At the DFT-PBEsol level, a 6-atom Ti cluster on Rh(111) (lowest heaped or upright form) shows a shortest Ti-Ti bond length in the cluster of 2.46 Å, a closest contact with a surface Rh atom of 2.23 Å, a net Bader charge of the cluster of 4.28 e, a Σm_Hirshfeld over the cluster atoms (spin only) of 2.2 μ_B and a cluster–support adhesion energy, E_adh (gas-phase cluster fixed in the adsorbed geometry as reference, positive for binding) of 22.97 eV.